DFT results

ordered Ge0.25Si0.75O2 (Cmmm, #65), neutral lithium interstitial, relative to the pure elements, supercell of 24 atoms; GGA-PBEsol; energy of formation: 2.69 eV
Ta2O5 (Pmmn), (010) surface, 6.5 Å film; GGA-PBE (remark: doubtful: it includes the strain energy of another functional's geometry); γ_surf: 0.56 J m⁻²
yttrium orthoniobate(001) (P2/c, #13), 10.6 Å thin film; HSE06@PBE; valence band maximum below the vacuum level: 8.42 eV
GaAlNP(11-20) (R3m, #160), 7.1 Å thin film; DFT-LDA; γ_surf: 0.72 J m⁻²
CuAu-ordered Ga0.5Al0.5As (P-4m2, #115); GFN1-xTB (tight binding); atomic volume: 22.8 A^3/atom
LaCu2Ge2(100) (I4/mmm, #139), 6.4 Å thin film; GGA-PBE; γ_surf: 1.28 J m⁻²
ordered Hf0.5Zr0.5TaNbVC4 (R3m, #160); GGA-PBE (remark: doubtful: it includes the strain energy of another functional's geometry); E_form: -0.65 eV/atom
ordered W0.25Mo0.75 (Immm, #71); rSCAN; D(E) averaged from about 0.4 eV below to about 0.4 eV above EF: 0.558 states/eV per atom